We ran scalar-relativistic CCSD(T) on an isolated pair of neutral Y and Rh atoms (lowest electronic state found, head-on collision, by centre-of-mass energy) (remark: not checked against measurements; less sure, as one determinant describes the pair poorly) and found that its distance of closest approach at 1 eV is 1.655 Å, its distance of closest approach at 3 eV is 1.610 Å, its distance of closest approach at 10 eV is 1.502 Å, its distance of closest approach at 30 eV is 1.341 Å and its distance of closest approach at 1000 eV is 0.671 Å.
When an isolated pair of neutral Ca and La atoms (lowest electronic state found, head-on collision, by centre-of-mass energy) is calculated with scalar-relativistic MP2 (remark: not checked against measurements; less sure, as one determinant describes the pair poorly), the distance of closest approach at 1 eV is 2.669 Å and the distance of closest approach at 3 eV is 2.190 Å.
When an isolated neutral Ag–W atom pair (lowest electronic state found, head-on collision, vs. center-of-mass energy) is calculated with scalar-relativistic LDA (remark: not checked against measurements; lacks spin-orbit coupling, which matters here), the distance of closest approach at 1 eV is 1.943 Å, the distance of closest approach at 3 eV is 1.851 Å, the distance of closest approach at 10 eV is 1.670 Å, the distance of closest approach at 30 eV is 1.453 Å and the distance of closest approach at 100 eV is 1.191 Å.
We ran scalar-relativistic LDA on an isolated neutral V–Sb atom pair (lowest electronic state found, head-on collision, vs. center-of-mass energy) (remark: not checked against measurements) and found that its distance of closest approach at 1 eV is 1.855 Å, its distance of closest approach at 3 eV is 1.779 Å, its distance of closest approach at 10 eV is 1.611 Å, its distance of closest approach at 30 eV is 1.390 Å, its distance of closest approach at 100 eV is 1.116 Å and its distance of closest approach at 300 eV is 0.850 Å.
We ran scalar-relativistic Hartree-Fock on an isolated neutral O–Sr atom pair (lowest electronic state found, head-on collision, vs. center-of-mass energy) (remark: not checked against measurements) and found that its distance of closest approach at 3 eV is 1.491 Å, its distance of closest approach at 10 eV is 1.295 Å, its distance of closest approach at 30 eV is 1.081 Å, its distance of closest approach at 100 eV is 0.851 Å, its distance of closest approach at 300 eV is 0.646 Å and its distance of closest approach at 1000 eV is 0.4282 Å.
We ran scalar-relativistic CCSD(T) on an isolated neutral O–Cd atom pair (lowest electronic state found, head-on collision, vs. center-of-mass energy) (remark: not checked against measurements) and found that its distance of closest approach at 1000 eV is 0.4596 Å and its distance of closest approach at 3000 eV is 0.2974 Å.
We ran scalar-relativistic Hartree-Fock on an isolated neutral S–Cl atom pair (lowest electronic state found, head-on collision, vs. center-of-mass energy) (remark: not checked against measurements) and found that its distance of closest approach at 1000 eV is 0.435 Å and its distance of closest approach at 3000 eV is 0.2707 Å.
We ran scalar-relativistic ωB97M-V on an isolated neutral Ba–Tl atom pair (lowest electronic state found, head-on collision, vs. center-of-mass energy) (remark: not checked against measurements) and found that its distance of closest approach at 300 eV is 1.054 Å, its distance of closest approach at 1000 eV is 0.790 Å and its distance of closest approach at 3000 eV is 0.580 Å.
When an isolated pair of neutral Ca and Xe atoms (lowest electronic state found, head-on collision, by centre-of-mass energy) is calculated with scalar-relativistic ωB97M-V (remark: not checked against measurements), the distance of closest approach at 1000 eV is 0.610 Å and the distance of closest approach at 3000 eV is 0.419 Å.
When an isolated pair of neutral N and V atoms (lowest electronic state found, head-on collision, by centre-of-mass energy) is calculated with scalar-relativistic r2SCAN (remark: not checked against measurements; r2SCAN's free V atom has a configuration that isn't the lowest in CCSD(T)), the distance of closest approach at 1 eV is 1.188 Å, the distance of closest approach at 3 eV is 1.147 Å, the distance of closest approach at 10 eV is 1.048 Å, the distance of closest approach at 30 eV is 0.904 Å and the distance of closest approach at 100 eV is 0.716 Å.
When an isolated neutral O–Zn atom pair (lowest electronic state found, head-on collision, vs. center-of-mass energy) is calculated with scalar-relativistic LDA (remark: not checked against measurements), the distance of closest approach at 1000 eV is 0.3891 Å and the distance of closest approach at 3000 eV is 0.2461 Å.
When an isolated neutral Be–Rh atom pair (lowest electronic state found, head-on collision, vs. center-of-mass energy) is calculated with scalar-relativistic Hartree-Fock (remark: not checked against measurements), the distance of closest approach at 3000 eV is 0.2183 Å.